Simulation summary

YZr₃C₂S₂ [P3m1] | HSE06 hybrid DFT (remark: doubtful: it includes the strain energy of another functional's geometry) | ΔEf: -1.50 eV/atom
LaRuFeP2 [I-4m2], (100) surface, 3.9 Å film | HSE06 hybrid DFT | calculated E_gap: 0.00 eV